First-principles data

formula; system; method; remark; result
R3m-phase InGaZnO₄ doped on the In site at Ce/(Ce + In) = 11.1 at.% (1.4×10²¹ Ce atoms/cm³); crystalline, Ga and Zn in distinct layers, ordered neutral dopants, lattice constants fixed at pristine r2SCAN values, SOC neglected; TASK on r2SCAN geometries; "not checked against measurements; dopant states pin the Fermi level, so the carrier count is an estimate"; "rigid-band Fermi level above the CBM of the pristine host at the same electron density 0.655 eV; g(EF) of the undoped host in the rigid-band model at equal electron concentration 1.1e+21 per eV per cm³"
dissociation of adsorbed CH₃OH into adsorbed CH₃O and adsorbed H on the Si-terminated (021) surface of ZrSi₂ (c < a < b setting); -; r2SCAN+rVV10//rev-vdW-DF2; not checked against measurements; reaction energy at infinite separation of the adsorbed species -1.64 eV